Calculated properties

Task: estimate the PBE result for the neutral rhenium vacancy in WReO₆ (space group P4/mmm) (supercell of 32 atoms).
Answer: avg. 1NN radial relaxation around the defect (+ outward, − inward) 0.060 Å and largest host-atom relaxation distance 0.224 Å

Task: estimate the PBEsol result for the neutral cadmium vacancy in Sr2PbO4-type Cd₂SnO₄ (supercell of 28 atoms).
Answer: avg. 1NN radial relaxation around the defect (+ outward, − inward) 0.138 Å and largest host-atom relaxation distance 0.753 Å

Q: What does PBEsol give for a neutral C-on-Si antisite (site 3 of 3) in 6H-SiC (space group P63mc) (48-atom cell)?
A: The avg. 1NN radial relaxation around the defect (+ outward, − inward) is -0.194 Å and the largest host-atom relaxation distance is 0.221 Å.

Q: What does PBE give for a neutral scandium-on-barium antisite defect (site 2 of 2) in NaBa₆Sc (space group P-6m2) (supercell of 24 atoms)?
A: The avg. 1NN radial relaxation around the defect (+ outward, − inward) is -0.189 Å and the largest host-atom relaxation distance is 0.298 Å.

Q: What does PBEsol give for the neutral gold vacancy in Na₂AuSn (space group F-43m) (supercell of 32 atoms)?
A: The avg. 1NN radial relaxation around the defect (+ outward, − inward) is -0.011 Å and the largest host-atom relaxation distance is 0.132 Å.

Task: estimate the r²SCAN result for a neutral O vacancy in stishovite (SiO2) (space group P42/mnm) (24-atom cell).
Answer: avg. 1NN radial relaxation around the defect (+ outward, − inward) -0.046 Å and largest host-atom relaxation distance 0.079 Å

Q: What does PBE+D3(BJ) give for the neutral selenium vacancy (site 2 of 4) in ordered In₀.₂₅Ga₀.₇₅Se (space group P3m1) (supercell of 32 atoms)?
A: The avg. 1NN radial relaxation around the defect (+ outward, − inward) is -0.169 Å and the largest host-atom relaxation distance is 0.171 Å.

Task: estimate the r²SCAN result for a neutral Co-on-Fe antisite in quaternary Heusler VFeCoAl (space group F-43m) (32-atom cell).
Answer: avg. 1NN radial relaxation around the defect (+ outward, − inward) 0.008 Å and largest host-atom relaxation distance 0.022 Å

Q: What does PBE+D3(BJ) give for a neutral tantalum-on-molybdenum antisite defect in TaMoS₄ (space group P-6m2) (supercell of 24 atoms)?
A: The avg. 1NN radial relaxation around the defect (+ outward, − inward) is 0.027 Å and the largest host-atom relaxation distance is 0.028 Å.

Q: What does PBEsol give for a neutral C-on-Ge antisite (site 1 of 2) in Si3CGe2 (space group P3m1) (24-atom cell)?
A: The avg. 1NN radial relaxation around the defect (+ outward, − inward) is -0.319 Å and the largest host-atom relaxation distance is 0.325 Å.

Q: What does PBEsol give for a neutral Ge vacancy (6-fold site) in HfGe2 (space group Cmcm) (30-atom cell)?
A: The avg. 1NN radial relaxation around the defect (+ outward, − inward) is -0.093 Å and the largest host-atom relaxation distance is 0.368 Å.

Task: estimate the PBEsol result for the neutral germanium vacancy in VGe₃ (space group Pm-3n) (supercell of 32 atoms).
Answer: avg. 1NN radial relaxation around the defect (+ outward, − inward) -0.094 Å and largest host-atom relaxation distance 0.334 Å

Task: estimate the r²SCAN result for the neutral sodium vacancy (14-fold site) in NaPt₃B (space group P6/mmm) (supercell of 30 atoms).
Answer: avg. 1NN radial relaxation around the defect (+ outward, − inward) -0.049 Å and largest host-atom relaxation distance 0.422 Å

Q: What does rev-vdW-DF2 give for a neutral Se vacancy in PtSeTe (space group P3m1) (27-atom cell)?
A: The avg. 1NN radial relaxation around the defect (+ outward, − inward) is 0.096 Å and the largest host-atom relaxation distance is 0.229 Å.

Task: estimate the PBEsol result for the neutral cobalt vacancy (6-fold site) in Co₃O₄ (space group Fd-3m) (supercell of 28 atoms) (remark: not the ground state).
Answer: avg. 1NN radial relaxation around the defect (+ outward, − inward) 0.160 Å and largest host-atom relaxation distance 0.203 Å

Q: What does PBEsol give for a neutral tantalum-on-niobium antisite defect in ordered Ta₀.₅Nb₀.₅N (space group P-6m2) (supercell of 36 atoms)?
A: The avg. 1NN radial relaxation around the defect (+ outward, − inward) is -0.011 Å and the largest host-atom relaxation distance is 0.013 Å.

Q: What does r²SCAN give for a neutral Zr-on-Hf antisite (site 1 of 2) in ZrHf3O8 (space group P2/m) (24-atom cell)?
A: The avg. 1NN radial relaxation around the defect (+ outward, − inward) is 0.019 Å and the largest host-atom relaxation distance is 0.021 Å.

Task: estimate the PBEsol result for the neutral oxygen vacancy in rutile SnO₂ (space group P4₂/mnm) (supercell of 24 atoms).
Answer: avg. 1NN radial relaxation around the defect (+ outward, − inward) -0.061 Å and largest host-atom relaxation distance 0.078 Å

Q: What does PBEsol give for a neutral Ni vacancy in PtPd3Ni2Si3 (space group Amm2) (36-atom cell)?
A: The avg. 1NN radial relaxation around the defect (+ outward, − inward) is -0.020 Å and the largest host-atom relaxation distance is 0.093 Å.

Q: What does PBE give for a neutral Cr vacancy in Nb2CrB2 (space group P4/mbm) (30-atom cell)?
A: The avg. 1NN radial relaxation around the defect (+ outward, − inward) is -0.004 Å and the largest host-atom relaxation distance is 0.078 Å.

Task: estimate the r²SCAN result for the neutral lead vacancy in SnPb₂Si₃Ge₆ (space group P31m) (supercell of 36 atoms).
Answer: avg. 1NN radial relaxation around the defect (+ outward, − inward) -0.601 Å and largest host-atom relaxation distance 0.732 Å

Task: estimate the PBE result for a neutral tin-on-germanium antisite defect in SnGeSi₄ (space group Imm2) (supercell of 30 atoms).
Answer: avg. 1NN radial relaxation around the defect (+ outward, − inward) 0.140 Å and largest host-atom relaxation distance 0.157 Å

Q: What does r²SCAN give for a neutral Cd-on-Te antisite (site 1 of 5) in Mg3Cd3SeTe5 (space group P3m1) (36-atom cell)?
A: The avg. 1NN radial relaxation around the defect (+ outward, − inward) is 0.000 Å and the largest host-atom relaxation distance is 0.170 Å.

Task: estimate the PBEsol result for the neutral oxygen vacancy (site 2 of 3) in ordered Mg₀.₇₅Zn₀.₂₅O (space group Pmmm) (supercell of 32 atoms).
Answer: avg. 1NN radial relaxation around the defect (+ outward, − inward) -0.040 Å and largest host-atom relaxation distance 0.280 Å